First-principles data

r²SCAN with HSE06 band edges gives the point defect F(O) in BaMg3(CO3)4 in R32 (atomic position 9e: 0.87, 0, 0.5) a N_unpaired (q = +1) of 0.00, a N_unpaired (q = 0) of 1 and a N_unpaired (q = -1) of 0.00. r²SCAN gives a TbOsGa3(1 1 0) slab in Pm-3m (2 Ga termination above Tb2Os2 and, on the other side, TbOsGa5 termination above 2 Ga) a γ_avg of 1.50 J/m2 and a directionally averaged mean tensile surface stress f of 2.3 N/m. r²SCAN predicts that a Ba3Y2WO9(01-11) slab in P-3m1 (Y2WO6 termination above O, from the bulk band edges) has an E_vac − E_VBM of 4.92 eV. r²SCAN predicts that a HfNiGa(11-20) slab in P-62m (a half layer of Ga termination above 2 Ga and, on the other side, a half layer of Ga termination above 2 Hf) has a γ_avg of 2.32 J/m2 and a directionally averaged mean tensile surface stress f of 1.3 N/m. HSE gives a MgHg2S3(1 0 0) slab in Imm2 (MgHg2S3 termination above MgHg2S3, from the bulk band edges) an E_vac − E_VBM of 6.35 eV. r²SCAN predicts that a Hf2InC MAX phase(10-11) slab in P63/mmc (Hf termination above C) has a workfunction of 3.55 eV. HSE predicts that the S(P)–O(P) pair in InP (remark: the host may rearrange around O_P–S_P(0)) has a trap level Et − Ev (+2/0) of 0.90 eV and a trap depth Ec − Et (+2/0) of 0.45 eV. r²SCAN+rVV10 with HSE06 band edges predicts that the point defect O(P) in orthorhombic SiP2 in Pbam (4g (0.17, 0.3, 0), in the defect's most favourable growth limit) has a formation energy at the VBM for charge state +1 of 1.52 eV, a formation energy at the VBM for charge state 0 of 2.53 eV and a formation energy at the VBM for charge state -1 of 4.05 eV. r²SCAN with HSE06 band edges predicts that Ba vacancy in BaSnSi3O9 in P-6c2 (remark: further charges may be stable) has a full width at half maximum of the emission band at 300 K for electron capture at charge -1 of 0.82 eV. HSE gives the point defect Cu(i) in B-Ta2O5 in C2/c (remark: further charges may be stable) a trap level Et − Ev (+3/+2) of 0.85 eV, a trap depth Ec − Et (+3/+2) of 3.85 eV, a trap level Et − Ev (+2/+1) of 2.56 eV, a trap depth Ec − Et (+2/+1) of 2.14 eV, a trap level Et − Ev (+1/0) of 4.67 eV and a trap depth Ec − Et (+1/0) of 0.03 eV. r²SCAN with HSE06 band edges gives Cl on O's site in alpha-Sr3(PO4)2 in R-3m (site 6c at 0 0 0.33, in the growth that favours it most) a formation energy for EF in the middle of the band gap of 3.13 eV. r²SCAN+rVV10 gives an olivine-type Ca2GeS4(1 0 0) slab (Ca termination above 2 S, from the bulk band edges) an E_vac − E_VBM of 6.88 eV. r²SCAN+rVV10 predicts that a CsCd4As3(1 0 2) slab in P4/mmm (Cd termination above Cd and As, from the bulk band edges) has an E_vac − E_CBM of 3.42 eV. r²SCAN gives a CuMg2V2O8(1 0 -1) slab in P21/c (O termination above O and O, from the bulk band edges) an E_vac − E_CBM of 6.01 eV. r²SCAN with HSE06 band edges predicts that the point defect O(S) in Ag4P2S7 in C2/c (Wyck. 4e, frac. coords 0 -0.0 0.25, defect's lowest-energy growth limit) (remark: further charges may be stable) has a formation energy for EF in the middle of the band gap of 0.07 eV. r²SCAN gives a NaZn13-type LaCu13(1 1 0) slab (LaCu termination above Cu) a workfunction of 3.26 eV. r²SCAN with HSE06 band edges gives N vacancy in Zn3WN4 in Pmn21 (site 2a at 0 0.14 0.62, in equilibrium with the phases into which the crystal would decompose) (remark: further charges may be stable) a formation energy at the VBM for charge state -3 of 12.45 eV. r²SCAN with HSE06 band edges predicts that the point defect Hf(Mg) in MgZn7Se8 in F-43m (at the allowed chemical potentials that minimize its formation energy) (remark: further charges may be stable) has a formation energy at the VBM for charge state +2 of -1.44 eV and a formation energy at the VBM for charge state +1 of 0.28 eV. r²SCAN predicts that a La2Zr2O7 pyrochlore(2 1 1) slab (a half layer of LaZr termination above 2 O, from the bulk band edges) has an E_vac − E_CBM of 1.11 eV. r²SCAN gives a random alloy of Pd2Si0.476As0.524 in P-62m a heat of formation of -0.52 eV/atom. r²SCAN+rVV10 predicts that the (10-11) surface of YAgTeS in R-3m (ending in Te over Ag) has a displacement of surface tellurium atoms away from the middle of the slab of 0.39 Å. r²SCAN gives an Ag4Cu3F10(1 0 3) slab in I4/mmm (Ag termination above F and, on the other side, F termination above Ag, F and CuF) a γ_avg of 0.48 J/m2 and a directionally averaged mean tensile surface stress f of 0.8 N/m. r²SCAN gives a LaNi4Rh(1 1 0) slab in Cmmm (LaNi termination above Ni) a workfunction of 3.15 eV. r²SCAN gives a Sr4Sn3O10(0 0 1) slab in I4/mmm (O termination above Sr, from the bulk band edges) an E_vac − E_CBM of 2.07 eV.